Cd substituting for Ga (site 3 of 3) in ScCu4Ga3O8 (P2/m) (1 in 6) was studied in r2SCAN, where its computed maximum bandgap in the neighbourhood of the Fermi energy equals 1.364 eV and its computed energy separation between the highest filled and lowest empty states equals 0.000 eV.
The (11-20) surface of MgSnCoF<sub>6</sub> (P312) (film 5.3 angstroms in thickness) was studied in HSE06, where its total magnetic moment per atom equals 0.33 Bohr magnetons per atom.
Within PBEsol, a neutral Ga-on-Mg antisite in MgPd2Ga (P4/mmm) (32-atom cell, from the pure elements) is found to have a defect formation energy of 0.28 eV.
Pb4CdTe2Se3 (Cm) was studied in PBEsol, where its conduction-band effective mass equals 0.12 m₀.
A neutral Ba-on-Mg antisite in BaMg2InGa (I4mm) (25-atom cell, from the pure elements) was studied in PBEsol, where its defect formation energy equals 1.06 eV.
A Ga-on-Fe substitution (Ga<sub>Fe</sub>) in K<sub>2</sub>FeGeTe<sub>4</sub> (I-42m) (1 out of 4) was studied in r2SCAN, where its lattice constant a equals 8.599 angstrom, its cell length c equals 7.102 angstrom, its average nearest-neighbor distance at the 4-coordinate dopant site equals 2.661 angstrom and its relative change in volume per atom equals -0.220 %.
Within r²SCAN+SOC, the neutral Pt vacancy (V<sub>Pt</sub>) (next to 8 Pt, 2 W and 2 Zn) in WPt<sub>6</sub>Zn (P4/mmm) (32-atom supercell) is found to have a density of electronic states g(E) within roughly 0.4 eV on either side of the Fermi level of 0.514 states/eV per atom.
Within MACE-MPA-0 (machine-learned potential), Sc3Pd2Cu (P-3m1) is found to have an average volume per atom of 17.9 Å³/atom.
A Ta-on-In substitution (Ta<sub>In</sub>) in delafossite silver indium oxide (1 out of 7) was studied in HSE06 (remark: doubtful: it includes the strain energy of another functional's geometry), where its substitution energy equals -2.07 eV.
Within HSE06, Mg substituting for Li in LiO (C2/m) (4.17% Mg) is found to have a lattice constant a of 5.662 angstrom, a b-axis lattice constant of 3.480 angstrom, a cell length c of 3.925 angstrom, an average nearest-neighbor distance at the 5-coordinate dopant site of 2.014 angstrom and a relative change in volume per atom of 2.138 %.
Within r2SCAN, the neutral S vacancy (V<sub>S</sub>) in In<sub>2</sub>TeS<sub>4</sub> (I4/m) (28-atom supercell, referenced to the pure elements) is found to have a defect formation energy of 1.57 eV.
Within r2SCAN, Ba<sub>2</sub>SiSSe<sub>3</sub> (P2<sub>1</sub>/m) is found to have a lattice constant a of 6.911 angstrom, a b-axis lattice constant of 7.075 angstrom and a cell length c of 9.151 angstrom.
Within HSE06, the (010) surface of Ba<sub>3</sub>Ge<sub>4</sub> (Immm) (film 10.0 angstroms in thickness) is found to have a work function Φ of 3.04 eV.
A neutral Te-on-Cd antisite (Te<sub>Cd</sub>) (site 4 of 6) in ordered CdS<sub>0.5</sub>Te<sub>0.5</sub> (P3m1) (36-atom supercell, referenced to the pure elements) was studied in MS2 (remark: doubtful: it includes the strain energy of another functional's geometry), where its defect formation energy equals 2.04 eV.
The (10-10) surface of caesium auride oxide (P6<sub>3</sub>/mmc) (film 6.7 angstroms in thickness) was studied in HSE06, where its EA equals 1.18 eV.
CaScMg<sub>4</sub>Cu<sub>4</sub> (P-1) was studied in BEEF-vdW, where its density of electronic states g(E) within roughly 0.4 eV on either side of the Fermi level equals 0.582 states/eV per atom.
The neutral Fe vacancy (V<sub>Fe</sub>) in YFeSi (P4/nmm) (24-atom supercell, referenced to the pure elements) was studied in WC (remark: doubtful: it includes the strain energy of another functional's geometry), where its defect formation energy equals 1.33 eV.
A sheet of Sc2CF2 (R-3m) (2 layers) was studied in HSE06+D3, where its computed energy gap equals 1.91 eV.
An Ag-on-Ni substitution (Ag<sub>Ni</sub>) (10-fold site) in CoNi<sub>3</sub>GeSi<sub>3</sub> (Pmm2) (1 out of 12) was studied in PBEsol, where its substitution energy equals 2.14 eV.
Within r2SCAN, AgCu2GaS4 (Fmm2) is found to have a density of electronic states g(E) within roughly 0.4 eV on either side of the Fermi level of 0.583 states/eV per atom.
Within r2SCAN, NaAg<sub>4</sub>Cl<sub>5</sub> (I4/mmm) is found to have a harmonic average of the effective mass of holes over crystal directions of 0.815 m₀.
Within r2SCAN, the (100) surface of Pt<sub>4</sub>Cu<sub>5</sub> (I4/mmm) (film 15.8 angstroms in thickness) is found to have an average nearest-neighbour interatomic distance of 2.546 angstrom, a height difference between the highest and lowest nuclei in the film of 14.47 angstrom and a min. internuclear distance of 2.466 angstrom.
The (100) surface of ZrHgS<sub>2</sub> (C2/c) (film 9.3 angstroms in thickness) was studied in BLYP (remark: doubtful: it includes the strain energy of another functional's geometry), where its surface energy γ equals 0.34 J/m².
A Pt-on-Ti substitution (Pt<sub>Ti</sub>) (site 2 of 2) in Ti<sub>3</sub>NiS<sub>6</sub> (R-3) (16.7% Pt doping) was studied in PBEsol, where its density of electronic states g(E) within roughly 0.4 eV on either side of the Fermi level equals 0.502 states/eV per atom.
Within HSEsol, Y<sub>6</sub>C<sub>3</sub>Se<sub>2</sub> (C2/m) is found to have a density of electronic states g(E) within roughly 0.4 eV on either side of the Fermi level of 0.330 states/eV per atom.
A Rh-on-Mg substitution (Rh<sub>Mg</sub>) (4-fold site) in Mg<sub>3</sub>Nb<sub>6</sub>O<sub>11</sub> (P-3m1) (1 out of 6) was studied in HSE06, where its computed maximum bandgap in the neighbourhood of the Fermi energy equals 1.088 eV, its computed energy separation between the highest filled and lowest empty states equals 1.088 eV, its net μ<sub>spin</sub> per cell equals 3 Bohr magnetons and its largest local magnetic moment (spin contribution) equals 1.981 Bohr magnetons.
Within r2SCAN, Pd substituting for Ag (9-fold site) in CaAg4Al6 (P-6m2) (1 in 12) is found to have a density of electronic states g(E) within roughly 0.4 eV on either side of the Fermi level of 0.284 states/eV per atom.
HfScNi2Al10 (I4/mmm) was studied in PBEsol+DMFT, where its maximum long-time d-shell magnetic moment in the paramagnetic phase equals 0.016 Bohr magnetons, its largest unscreened (instantaneous) d-shell local moment equals 0.941 Bohr magnetons and its mass enhancement factor equals 1.025.
The neutral Ge vacancy (V<sub>Ge</sub>) (site 1 of 2) in Y<sub>6</sub>Ge<sub>3</sub>Se<sub>2</sub>Te (C2/m) (36-atom supercell, referenced to the pure elements) was studied in PET-OMAD-S (machine-learned potential), where its defect formation energy equals 2.30 eV.
The (010) surface of SrLaAuSTe<sub>2</sub> (Cmcm) (film 14.4 angstroms in thickness) was studied in r²SCAN+SOC (remark: doubtful: it includes the strain energy of another functional's geometry), where its surface energy γ equals 0.59 J/m².
The (100) surface of Ga<sub>2</sub>BAs<sub>3</sub> (I-4m2) (film 3.8 angstroms in thickness) was studied in HISS, where its ionization potential equals 5.55 eV.
Within HSE06, the neutral Ni vacancy (V<sub>Ni</sub>) in Ba<sub>2</sub>NiO<sub>4</sub> (I4/mmm) (35-atom supercell, referenced to the pure elements) (remark: doubtful: it includes the strain energy of another functional's geometry) is found to have a defect formation energy of 3.96 eV.